{"formula": "FrK2H3", "sg": "P-3m1", "xc": "mTASK", "hole mass (harmonic mean over directions) [m_e]": 1.392}
{"formula": "ZnCdSnGeAs4", "sg": "P1", "xc": "r2SCAN", "remark": "doubtful: the gap is so narrow that the bands may be inverted", "hole mass (harmonic mean over directions) [m_e]": 0.062}
{"formula": "MgCd2SSe2", "sg": "Immm", "xc": "BLYP", "remark": "doubtful: the gap is so narrow that the bands may be inverted", "hole mass (harmonic mean over directions) [m_e]": 0.508}
{"formula": "Zn7HgSe2Te4S2", "sg": "P1", "xc": "PBEsol", "hole mass (harmonic mean over directions) [m_e]": 0.200, "energy of mixing from Zn4SeTe2S and Hg4SeTe2S in the Cm structure [meV/atom]": 1.262}